With r²SCAN, we obtain for a (1 0 0)-oriented surface of CaPt2GaSi [P4/nmm, No. 129] (6.2 Å thick layer) an average nearest-neighbor distance of 2.552 angstrom, a height difference between the highest and lowest nuclei in the film of 4.488 angstrom and a minimum interatomic distance of 2.346 angstrom. With r²SCAN, we obtain for a (11-20)-oriented surface of MoAlN2 [P3m1, No. 156] (6.0 Å thick layer) an average nearest-neighbor distance of 1.869 angstrom, a height difference between the highest and lowest nuclei in the film of 4.618 angstrom and a minimum interatomic distance of 1.806 angstrom. With r²SCAN, we obtain for a (0 1 0)-oriented surface of Ga2AlPAs2 [Imm2, No. 44] (5.9 Å thick layer) an average nearest-neighbor distance of 2.396 angstrom, a height difference between the highest and lowest nuclei in the film of 4.485 angstrom and a minimum interatomic distance of 2.345 angstrom. With r²SCAN, we obtain for the (11-20) surface of TiCuAl [P-6m2] (4.2 Å film) an average nearest-neighbor distance of 2.554 angstrom, a height difference between the highest and lowest nuclei in the film of 2.611 angstrom and a minimum interatomic distance of 2.530 angstrom. With r²SCAN, we obtain for the (101) surface of Ca4PtAu [P4/mmm] (8.1 Å film) an average nearest-neighbor distance of 2.981 angstrom, a height difference between the highest and lowest nuclei in the film of 6.336 angstrom and a minimum interatomic distance of 2.924 angstrom. With PBEsol, we obtain for a (10-10) film of BaRh2In (about 12 Å thick (on the ordered crystal's own axes), with Cu for the outermost Rh) an average nearest-neighbor distance of 2.695 angstrom, a vertical distance between the top and bottom atoms of 10.07 angstrom and a substituent–host nearest-neighbor distance in the film of 2.490 angstrom. Calculations on a (1 0 0)-oriented surface of FrNa2SbS4 [I-42m, No. 121] (7.3 Å thick layer) with HSE06 yield an average nearest-neighbor distance of 2.570 angstrom, a height difference between the highest and lowest nuclei in the film of 6.435 angstrom and a minimum interatomic distance of 2.306 angstrom. Calculations on a thin (110)-oriented layer of Ag3Cu (slab thickness ca. 8 Å, Miller indices {100} in the underlying cubic lattice, Cd substitution at the outermost Ag positions) with PBEsol yield an average nearest-neighbor distance of 2.678 angstrom, a vertical distance between the top and bottom atoms of 6.395 angstrom and a substituent–host nearest-neighbor distance in the film of 2.646 angstrom. Calculations on a (1 0 0)-oriented surface of Co7Pt3 [C2/m, No. 12] (12.8 Å thick layer) with PBEsol yield an average nearest-neighbor distance of 2.490 angstrom, a height difference between the highest and lowest nuclei in the film of 11.41 angstrom and a minimum interatomic distance of 2.446 angstrom. With r²SCAN, we obtain for a (1 0 0)-oriented surface of YPd3Au4 [Immm, No. 71] (7.9 Å thick layer) an average nearest-neighbor distance of 2.805 angstrom, a height difference between the highest and lowest nuclei in the film of 6.178 angstrom and a minimum interatomic distance of 2.759 angstrom. With r²SCAN, we obtain for a (11-20)-oriented surface of Pd2NiAu [R-3m, No. 166] (8.3 Å thick layer) an average nearest-neighbor distance of 2.549 angstrom, a height difference between the highest and lowest nuclei in the film of 7.116 angstrom and a minimum interatomic distance of 2.346 angstrom. Calculations on the (101) surface of Ti5Rh4Pt [P4/mmm] (11.4 Å film) with r²SCAN yield an average nearest-neighbor distance of 2.587 angstrom, a height difference between the highest and lowest nuclei in the film of 10.57 angstrom and a minimum interatomic distance of 2.495 angstrom. Calculations on a thin (010)-oriented layer of Hf3Ti2In (thickness ≈ 13 Å, indexed as {110} in the underlying tetragonal cell, Zr substituted for the outermost Ti) with PBEsol yield an average nearest-neighbor distance of 2.985 angstrom, a vertical distance between the top and bottom atoms of 11.04 angstrom and a substituent–host nearest-neighbor distance in the film of 2.997 angstrom. Calculations on the (001) surface of Mn2Ni4Zn3 [C2/m] (14.7 Å film) with PBEsol yield an average nearest-neighbor distance of 2.446 angstrom, a height difference between the highest and lowest nuclei in the film of 13.72 angstrom and a minimum interatomic distance of 2.417 angstrom. With r²SCAN, we obtain for a (1 0 1)-oriented surface of CoNi5 [P4/mmm, No. 123] (4.8 Å thick layer) an average nearest-neighbor distance of 2.384 angstrom, a height difference between the highest and lowest nuclei in the film of 3.922 angstrom and a minimum interatomic distance of 2.332 angstrom. With r²SCAN, we obtain for the (11-20) surface of MoN2 [P-6m2] (5.8 Å film) an average nearest-neighbor distance of 1.573 angstrom, a height difference between the highest and lowest nuclei in the film of 4.329 angstrom and a minimum interatomic distance of 1.313 angstrom.